DFT results

1. NiAs-type RhTe, r2SCAN-optimized geometry: HSE mean Fermi velocity 7.96 ×10⁵ m/s
2. bromine transfer to the surface (TiBr4* → TiBr3* + Br*) on Si-terminated C54-TiSi2(111) with an initial Cl adatom density of 10.3 nm⁻², cell cross-section 1.36 nm^2: RPBE//rev-vdW-DF2 (remark: the layer has a lower arrangement that the search missed; the saddle has no imaginary mode on a rigid slab; the surface itself rearranges; counts from the reactant's rearranged layer; the top may be too high, as its layer is in a higher form than the reactant's; may include a further rebuilding of the surface; it binds differently on the clean surface) energy of the transition state less that on the clean surface, both relative to the gas 1.39 eV
3. glassy InGaZnO4, Ga atom (bonded to 4 O at 1.80 to 1.92 Å), non-defective cell, melt-quench realization 2: LAK on r2SCAN geometries (remark: such values missed their lab check; a learned potential made the glass) quadrupole coupling C_Q of ⁷¹Ga 20.9 MHz
4. RuAl in Pm-3m, silicon replacing ruthenium (Si_Ru): PBEsol + defect scattering theory (remark: not checked against measurements) residual resistivity in the dilute limit 8.02 μΩ cm per at.%
5. rock-salt MgO, carbon replacing magnesium (C_Mg), growth conditions chosen to minimise the dopant's formation energy, chemical potentials of 0 eV (C) and -3.4 eV (Mg) referenced to the elements: r2SCAN with HSE06 band edges (remark: an unsure finite-size correction; not checked against measurements) formation energy with Fermi level at valence band top (charge -3) 22.70 eV, formation energy with Fermi level at valence band top (charge -4) 29.66 eV
6. Mo(110), with half a layer of O in threefold hollows (2×1), surface Mo atom (bonded to 2 O and 10 Mo, and to Cl of the adsorbate; 1.1 Å below the adsorbate-free surface's top heavy atom) beside reacted SiHCl3 (split into Cl2HSi (on O) and Cl (on Mo)), coverage 0.89 per nm²: PBEsol ΔSCF on r2SCAN+rVV10 geometries (remark: its lab check passed, but had no case like this; other products may be lower) core-level Mo 3d5/2 binding energy (from the Fermi level, calibrated to one measured line) 228.27 eV, core-level Mo 3d5/2 binding-energy shift (relative to the substrate's own line) 0.37 eV
7. hydroxylated monoclinic ZrO2(-111), with 4.5 bridging OH per nm², tetrakis(dimethylamido)hafnium adsorbed on a full inhibitor layer of trimethoxy(propyl)silane (bound by Si(nPr)(OMe)3 + H* → SiC5H13O2* + CH4O; 2.3 per nm²), 1.33 nm² cell: ωB97M-V//r2SCAN+rVV10 (remark: not checked against measurements; includes a rearrangement of the surface) molecular adsorption energy (negative if bound) -0.74 eV
8. SiH3OC(CH3)(CHC(CH3)(O)) on the Co/Si-terminated CoSi2(110) surface: detailed balance with unit sticking on r2SCAN+rVV10//rev-vdW-DF2 (remark: the same calculation in rev-vdW-DF2 missed its lab check on binding energies; a lower, chelated state may have been missed; some starts fell apart, so it may be short-lived) log10 of the desorption rate constant in s⁻¹ (200 °C) -1.9, log10 of the desorption rate constant in s⁻¹ (300 °C) 1.8, log10 of the desorption rate constant in s⁻¹ (400 °C) 4.3
9. atomic F adsorbed on α-cristobalite SiO2(101) with 4.9 Si-CH3 per nm², coverage 0.61 per nm², reacted: on 1 Si, CH3 came loose from the slab, and in the surface 1 Si-C bond opened: rev-vdW-DF2//r2SCAN+rVV10 (remark: not checked against measurements; other products may be lower) reactive adsorption energy from the gas (negative if exothermic) -3.15 eV
10. trigonal Te in P3_121, bromine substitutional (Br_Te): r2SCAN+rVV10 unpaired electrons (charge +1) 0.0, unpaired electrons (charge 0) 1, unpaired electrons (charge -1) 0.0, local moment on the Br atom (charge 0, in its PAW sphere) 0.05 μB
11. the reaction PtF2* + H* → PtF* + HF* on Si-terminated PtSi(011) (axes b < a < c): r2SCAN+rVV10//rev-vdW-DF2 (remark: the same calculation in rev-vdW-DF2 missed its lab check; a lower minimum lies just before the saddle; only an estimate, as no saddle converged; further bonds break past the saddle) activation barrier from the separately adsorbed reactants 0.97 eV
12. beta-Si3N4 (0001) (clean surface), reacted H2S (split into SH (on Si) and H (on N)), surface coverage 0.67 nm⁻²: r2SCAN on r2SCAN+rVV10 geometries (remark: the surface is metastable, as it has a lower form; other products may be lower) shift of the vacuum level by the adsorbate (relative to the adsorbate-free surface) 0.03 eV
13. neutral loss of CO on electron ionization of gaseous AlCl3(CO) (products: AlCl3⁺ + CO + 2 e⁻): B2GP-PLYP-D3(BJ)//ωB97X-D3(BJ) (remark: not checked against measurements) thermochemical threshold energy at 0 K 11.89 eV
14. aqueous [ZnCl2(H2O)2], tetrahedral, singlet: B3LYP-D4/C-PCM with no outer waters bond length from Zn to Cl 2.240 Å, bond length from Zn to water 2.082 Å
15. gaseous MoMe(CO)2, name: dicarbonyl(methyl)molybdenum: binary-encounter-Bethe (BEB) theory on Hartree-Fock orbitals with an ωB97M-V threshold (remark: not checked against measurements; Hartree-Fock's electronic state may differ from DFT's) total electron-impact ionization cross section at 50 eV 13.4 Å², total electron-impact ionization cross section at 70 eV 14.3 Å², total electron-impact ionization cross section at 100 eV 14.1 Å², total electron-impact ionization cross section at 200 eV 11.5 Å², total electron-impact ionization cross section at 500 eV 6.92 Å², total electron-impact ionization cross section at 1000 eV 4.24 Å²
16. SiO2/Si(001) stack compressed biaxially by 1.5%, Si dangling bond (backed by three Si, a centre of the Pb family) (charge 0; spin moment 1 μB; 0.9 Å into the Si from the interface; nearest its centre are Si at 0.0 Å, Si at 2.3 Å and Si at 2.3 Å) in a stack: PBEsol on HSE06 geometries (remark: atoms' shifts narrowly missed their lab check; one small model of the interface) initial-state Si 2p binding-energy shift caused by the defect (one atom 0.0 Å from the defect's centre) 0.09 eV, initial-state Si 2p binding-energy shift caused by the defect (mean over 2 atoms 2.3 Å from the defect's centre, the lower in value of 2 sorts there) -0.01 eV, initial-state Si 2p binding-energy shift caused by the defect (one atom 2.3 Å from the defect's centre, the higher in value of 2 sorts there) 0.05 eV, initial-state O 1s binding-energy shift caused by the defect (one atom 3.1 Å from the defect's centre) -0.01 eV, initial-state O 1s binding-energy shift caused by the defect (one atom 3.5 Å from the defect's centre) 0.01 eV, initial-state O 1s binding-energy shift caused by the defect (one atom 3.6 Å from the defect's centre) 0.02 eV